Computed values

- free-standing (101) slab of tetragonal (P42/nmc) ZrO2 with 3 cation layers, indexing cell 3.6 Å × 3.6 Å × 5.2 Å, H2O uptake of 4 per 45 Å² per side: r2SCAN+rVV10 (remark: not checked against measurements) change from the bulk in the spacing between cation layers 1 and 2 (counted from the surface, mean of both faces) 1.5 %